Calculated properties

| compound | space group | system | method | remark | A(¹¹B) principal value (smallest in magnitude) [MHz] | principal ¹¹B hyperfine coupling constant with the second-largest absolute value [MHz] | principal ¹¹B hyperfine coupling constant with the largest absolute value [MHz] | core polarisation term of the ¹¹B isotropic HFCC [MHz] |
|---|---|---|---|---|---|---|---|---|
| h-BN | P63/mmc | N_B, at the measured lattice, charge +1, spin 1/2, about D3h symmetry, nucleus: B with 3 N at 1.45 Å, 3.63 Å from the atom with the most spin, mean of 6 alike | HSE | in a test radical the isotropic part was over 25% off the all-electron value | -0.37 | -0.40 | 0.84 | 0.00 |